Calculated properties

* titanium silicocarbide MAX phase: DFT-r2SCAN intrinsic resistivity at 300 K 18.8 μΩ·cm; vs experiment: resistivity = 23 μΩ cm (300 K)
* Pt2Ga3 (P-3m1): DFT-r2SCAN intrinsic resistivity at 300 K 22.3 μΩ·cm
* ScO (Fm-3m): DFT-PBEsol intrinsic resistivity at 300 K 23.3 μΩ·cm
* HfTi$_{2}$C$_{3}$ (P$\bar{3}$m1): DFT-r2SCAN intrinsic resistivity at 300 K 13.4 μΩ·cm
* Ti3CN2 (C2/m): DFT-r2SCAN intrinsic resistivity at 300 K 16.3 μΩ·cm
* HfNbB$_{4}$ (P6/mmm): DFT-r2SCAN intrinsic resistivity at 300 K 6.8 μΩ·cm
* Li$_{2}$BC$_{5}$ (Cmcm): DFT-r2SCAN intrinsic resistivity at 300 K 5.6 μΩ·cm
* Ti5CdB8 (P-6m2): DFT-r2SCAN intrinsic resistivity at 300 K 13.2 μΩ·cm